Simulation summary

[rev-vdW-DF2] bare Cu(100), ordered monolayer of the phosphonic acid C10H6F17O3P (R-PO(OH)2 → RPO3* + H2, R = 1H,1H,2H,2H-perfluorodecyl), 2.25 molecules per nm², 1 per cell: number of gauche bonds in the tails = 0 per cell, mean number of bonds to the surface = 4 per molecule, mean bond length from the molecule's O to the surface's Cu = 1.98 Å